Simulation summary

| Compound | Symmetry | Method | Absorption cross section per particle volume (C_abs/V) for a small sphere immersed in water, 400 to 700 nm [μm²/μm³] | Absorption cross section per particle volume (C_abs/V) for a small sphere immersed in water, 700 to 1350 nm [μm²/μm³] |
|---|---|---|---|---|
| MgNb4Rh5 | P4/mmm, no. 123 | r²SCAN | 12 | 4.9 |
| CaMnCuC | P4/nmm | r²SCAN | 22 | 6.9 |
| CaPd4Ga2 | P4_2/mnm, no. 136 | r²SCAN | 20 | 5.1 |
| Ba2PdPtAu6 | C2/m, no. 12 | r²SCAN | 18 | 6.9 |
| NiPt3 | I4/mmm, no. 139 | r²SCAN | 13 | 2.6 |
| CaHfTaIr2 | I-4m2 | r²SCAN | 15 | 7.7 |
| HgCd4Po5 | R3m | r2SCAN+rVV10 | 12 | 2.4 |
| Y5GaS4 | I4/m | r²SCAN | 26 | 12 |
| MgMn2RuC | P4/mmm | r²SCAN | 16 | 5.6 |
| CaLaIr4Ga4 | P4/mmm, no. 123 | r²SCAN | 17 | 5.1 |
| Ta3Ru5B2 | P4/mbm, no. 127 | r²SCAN | 5.6 | 1.7 |
| La2RhAuCd4 | Amm2, no. 38 | r²SCAN | 15 | 6.2 |
| Cu3Ag2Au4 | C2/m | r²SCAN | 32 | 1.1 |
| Ti3RhC | Cmcm, no. 63 | r²SCAN | 13 | 4.4 |
| NiIr2Zn | C2/m | r²SCAN | 14 | 3.3 |
| Sr2RhIrN2 | Pmmm, no. 47 | r²SCAN | 27 | 5.9 |
| BaPtCuIn5 | Imm2, no. 44 | r²SCAN | 16 | 3.6 |
| Sc2Fe3Ru | P6_3/mmc, no. 194 | r²SCAN | 13 | 3.9 |
| Sr2Zn4Ga3Si | P-4m2 | r²SCAN | 16 | 7.0 |
| AgAl3 | R-3m, no. 166 | r²SCAN | 5.6 | 1.6 |
| Sm2Al3Ge4 | Cmce | r²SCAN | 9.3 | 3.0 |
| ScNiIr2 | P4/mmm, no. 123 | r²SCAN | 13 | 3.2 |
| TaVRuGa | F-43m, no. 216 | r²SCAN | 5.4 | 0.54 |
| Ti6NiAl2 | P-62m, no. 189 | r²SCAN | 14 | 4.8 |
| Pd5SnAs | P4/mmm, no. 123 | r²SCAN | 18 | 4.8 |
| HfAsTe | Immm, no. 71 | r²SCAN | 12 | 5.3 |
| La3Mg3Pt2In | P-62m, no. 189 | r²SCAN | 20 | 4.8 |
| SrAu5Al2 | Immm, no. 71 | r²SCAN | 23 | 3.2 |
| Ag4Au2Sn | C2/m, no. 12 | r²SCAN | 18 | 3.5 |
| CaAuZnGa2 | Imm2, no. 44 | r²SCAN | 17 | 6.0 |
| MoCo5 | P-62m, no. 189 | r²SCAN | 7.6 | 3.3 |
| Rh4Sn3As | Pm, no. 6 | r²SCAN | 14 | 4.3 |